Task: estimate the DFT-PBEsol result for the band of the bend of SiH bonded to Ge and two Si (2 modes per cell) at the reacting site after the step Ge2H6(g) → Ge2H5* + H* (at the two atoms of one dimer (bare Si and bare Ge)) on H/Si(001)-(2×1) (fully covered apart from the reacting sites) (2.4 nm² cell) (remark: the product may have lower forms).
Answer: intensity-weighted mean harmonic frequency 590 cm-1

Task: estimate the HISS result for the V$_{\mathrm{Si}}$-Sb$_{\mathrm{Si}}$ complex in zinc blende Si$_{0.5}$Ge$_{0.5}$ (an ordered alloy, net spin 2 μB at charge -1 and 1 μB at charge -2) (remark: the same atoms are lower as another defect; the spin is unsure; it has rearranged away from the named sites).
Answer: offset ΔQ of the potential energy curve minima for charge states -1 and -2 14.42 amu^½ Å and largest single-atom relaxation between charge states -1 and -2 1.58 angstrom